First-principles data

SOGGA gives the (110) surface of MgZn₂O₃ (#20) (8.6 Å thin film) an electron affinity of 4.7 eV.

HSE06 predicts that neutral V_Al (site 1 of 5) in In₂Al₅P₂As₅ (#8) (42-atom host supercell, chemical potentials taken from the elemental phases) (remark: doubtful: it includes the strain energy of another functional's geometry) has a formation energy of 5.3 eV.

HSE06 predicts that the (11-20) surface of BaLaPd2P2 (P-3m1) (10.5 Å film) (remark: doubtful: it includes the strain energy of another functional's geometry) has a surface energy of 1.1 J/m².

LDA predicts that neutral V_Te (site 3 of 3) in ordered GaTe₀.₃₇₅Se₀.₅S₀.₁₂₅ (#6) (32-atom host supercell, chemical potentials taken from the elemental phases) (remark: doubtful: it includes the strain energy of another functional's geometry) has a formation energy of 2.5 eV.